formula & space group & case & functional & result \\
\hline
YTiZr & P3m1 & - & r2SCAN & basal-plane resistivity scaling figure of merit (ρ0λ) 10.07 10⁻¹⁶ Ω m²; ρ × λ parallel to the c axis 13.36 10⁻¹⁶ Ω m² \\
ZrPdGa & P-6m2 & - & PBEsol & basal-plane resistivity scaling figure of merit (ρ0λ) 21.46 10⁻¹⁶ Ω m²; ρ × λ parallel to the c axis 5.459 10⁻¹⁶ Ω m²; Voigt-Reuss-Hill Poisson ratio ν_VRH 0.323; longitudinal sound velocity vl (polycrystalline) 4.975 km/s; vt (polycrystal) 2.545 km/s; ΘD (elastic) 331.9 K \\
ScVN2 & R-3m & in the unit cell of ScTiN2 & PBEsol & basal-plane resistivity scaling figure of merit (ρ0λ) 9.956 10⁻¹⁶ Ω m²; ρ × λ parallel to the c axis 18.06 10⁻¹⁶ Ω m² \\
fluorite-type CoSi2 & - & +2% (111) biaxial strain & r2SCAN & basal-plane resistivity scaling figure of merit (ρ0λ) 9.636 10⁻¹⁶ Ω m²; ρ × λ parallel to the c axis 9.280 10⁻¹⁶ Ω m²; strain energy per atom 11.42 meV atom⁻¹; average of the two in-plane principal stresses (tension taken as positive) 7.078 GPa \\
Hf2Ir & P4/mmm & - & PBEsol & basal-plane resistivity scaling figure of merit (ρ0λ) 9.659 10⁻¹⁶ Ω m²; ρ × λ parallel to the c axis 18.86 10⁻¹⁶ Ω m²; Voigt-Reuss-Hill Poisson ratio ν_VRH 0.326; longitudinal sound velocity vl (polycrystalline) 3.909 km/s; vt (polycrystal) 1.987 km/s; ΘD (elastic) 251.0 K \\
NbNi2In & P4/mmm & - & r2SCAN & basal-plane resistivity scaling figure of merit (ρ0λ) 14.26 10⁻¹⁶ Ω m²; ρ × λ parallel to the c axis 10.36 10⁻¹⁶ Ω m² \\
ScAl2Si & I-4m2 & - & r2SCAN & basal-plane resistivity scaling figure of merit (ρ0λ) 14.28 10⁻¹⁶ Ω m²; ρ × λ parallel to the c axis 14.38 10⁻¹⁶ Ω m² \\
ZrAg2 & I4/mmm & - & r2SCAN & basal-plane resistivity scaling figure of merit (ρ0λ) 22.95 10⁻¹⁶ Ω m²; ρ × λ parallel to the c axis 76.05 10⁻¹⁶ Ω m² \\
anti-NiAs-type NbN & - & - & BEEF-vdW & basal-plane resistivity scaling figure of merit (ρ0λ) 26.88 10⁻¹⁶ Ω m²; ρ × λ parallel to the c axis 18.75 10⁻¹⁶ Ω m² \\
Ir5Cu & P4/mmm & - & PBEsol & basal-plane resistivity scaling figure of merit (ρ0λ) 4.920 10⁻¹⁶ Ω m²; ρ × λ parallel to the c axis 6.970 10⁻¹⁶ Ω m²; Voigt-Reuss-Hill Poisson ratio ν_VRH 0.264; longitudinal sound velocity vl (polycrystalline) 5.262 km/s; vt (polycrystal) 2.980 km/s; ΘD (elastic) 412.7 K \\
NaSnS2 & R-3m & - & r2SCAN & basal-plane resistivity scaling figure of merit (ρ0λ) 16.59 10⁻¹⁶ Ω m²; ρ × λ parallel to the c axis 38.98 10⁻¹⁶ Ω m² \\
VTa2 & I4/mmm & - & r2SCAN & basal-plane resistivity scaling figure of merit (ρ0λ) 4.160 10⁻¹⁶ Ω m²; ρ × λ parallel to the c axis 6.714 10⁻¹⁶ Ω m² \\